Computed values

orthorhombic GeO4Si (C222_1), (110) face, film thickness 14.9 Å by PBE0@PBE → computed E_g 6.98 eV